Computed values

According to r2SCAN, a vacancy of Si next to interstitial H in alpha-quartz SiO2 (P3221) (charge -3) (remark: such values missed their lab check; an unsure alignment; the frozen core may make Si's shifts 10 to 20% too large) has a Si 2p EB(defective) − EB(pristine) in the initial-state picture for an atom 1.7 Å from the defect centre of -2.09 eV, a Si 2p EB(defective) − EB(pristine) in the initial-state picture for an atom 1.8 Å from the defect centre of -2.65 eV, a Si 2p EB(defective) − EB(pristine) in the initial-state picture for an atom 3.5 Å from the defect centre of -3.20 eV, a Si 2p EB(defective) − EB(pristine) in the initial-state picture for an atom 4.3 Å from the defect centre of -1.91 eV, a Si 2p EB(defective) − EB(pristine) in the initial-state picture for an atom 4.6 Å from the defect centre of -2.52 eV and a Si 2p EB(defective) − EB(pristine) in the initial-state picture for an atom 5.5 Å from the defect centre of -3.44 eV.
At the r2SCAN level, N_C–Nᵢ in 4H-SiC (4H polytype, 0 charge state, C site with 4 Si neighbors at 1.88–1.90 Å) (remark: such values missed their lab check; the frozen core may make Si's shifts 10 to 20% too large) shows a Si 2p EB(defective) − EB(pristine) in the initial-state picture for an atom 2.0 Å from the defect centre of -0.20 eV, a Si 2p binding-energy shift from the defect-free crystal in the initial-state approximation (average of 3 atoms 2.1 Å from the defect center) of -0.07 eV and a Si 2p EB(defective) − EB(pristine) in the initial-state picture for an atom 3.7 Å from the defect centre of -0.01 eV.
According to r2SCAN, the Wᵢ defect in Si (charge state 0) (remark: such values missed their lab check; one k-point can split like atoms by about 0.3 eV; the frozen core may make Si's shifts 10 to 20% too large) has a Si 2p binding-energy shift from the defect-free crystal in the initial-state approximation (average of 4 atoms 2.4 Å from the defect center) of 0.43 eV, a Si 2p binding-energy shift from the defect-free crystal in the initial-state approximation (average of 3 atoms 2.7 Å from the defect center) of 0.09 eV, a Si 2p binding-energy shift from the defect-free crystal in the initial-state approximation (average of 3 atoms 2.8 Å from the defect center) of 0.09 eV, a Si 2p binding-energy shift from the defect-free crystal in the initial-state approximation (average of 5 atoms 4.5 Å from the defect center) of 0.02 eV and a Si 2p binding-energy shift from the defect-free crystal in the initial-state approximation (average of 4 atoms 4.8 Å from the defect center) of 0.13 eV.
According to r2SCAN, the S_N defect in beta-Si₃N₄ (N site (3 × Si, 1.73–1.74 Å), q = -3) (remark: such values missed their lab check; the frozen core may make Si's shifts 10 to 20% too large) has a Si 2p EB(defective) − EB(pristine) in the initial-state picture for an atom 1.4 Å from the defect centre of -1.86 eV, a Si 2p binding-energy shift from the defect-free crystal in the initial-state approximation (average of 2 atoms 2.1 Å from the defect center) of -2.37 eV, a Si 2p EB(defective) − EB(pristine) in the initial-state picture for an atom 2.5 Å from the defect centre of -1.35 eV and a Si 2p EB(defective) − EB(pristine) in the initial-state picture for an atom 3.9 Å from the defect centre of -1.06 eV.